{"formula": "TaVO5", "sg": "Pmn2_1, No. 31", "case": "temperature: 300, mass of: Ta, mass: 50.9", "xc": "Boltzmann equation in PET-MAD, on a structure that the potential relaxed and DFT didn't, with Ta's mass set to 50.9", "share of the lattice thermal conductivity that is tunnelling between modes at 300 K by the Boltzmann equation in a learned potential, with one element's mass changed [%]": 14.42, "share of the heat-carrying phonons' scattering that is by four-phonon collisions at 300 K by the Boltzmann equation in a learned potential, with one element's mass changed [%]": 12.1, "free path beyond which half of the heat is carried at 300 K by the Boltzmann equation in a learned potential, with one element's mass changed [nm]": 4.8, "lattice thermal conductivity along a at 300 K by the Boltzmann equation in a learned potential, with one element's mass changed [W/(m K)]": 5.97, "lattice thermal conductivity along b at 300 K by the Boltzmann equation in a learned potential, with one element's mass changed [W/(m K)]": 4.61, "lattice thermal conductivity along c at 300 K by the Boltzmann equation in a learned potential, with one element's mass changed [W/(m K)]": 2.45}
{"formula": "strontium cyanamide (SrCN2)", "sg": "Pnnm, No. 58", "xc": "an optimally tuned hybrid (PBE-based, with a spin-orbit correction)", "calculated excess of the least direct gap over the band gap, by the optimally tuned hybrid [eV]": 0.71}
{"formula": "sodium antimonite (NaSbO2)", "sg": "Pca2_1, No. 29", "case": "gap: G0W0", "xc": "the Bethe-Salpeter equation (on r2SCAN's bands, from G0W0's gap)", "calculated photon energy of the first bright exciton (counted from G0W0's gap) [eV]": 4.42}
{"formula": "Y2Cu3Ga5", "sg": "P4mm, No. 99", "xc": "r2SCAN meta-GGA", "phonon-limited resistivity at 300 K along the best direction in r2SCAN [μΩ cm]": 14.54, "ratio of the highest to the lowest resistivity by direction in r2SCAN": 1.81, "phonon-limited resistivity at 77 K by Ziman's formula in r2SCAN [μΩ cm]": 3.13, "rise of the phonon-limited resistivity with temperature at 300 K in r2SCAN [% per K]": 0.352, "Drude lifetime of the electrons at 300 K in r2SCAN [fs]": 9.9, "plasma energy in r2SCAN [eV]": 5.38}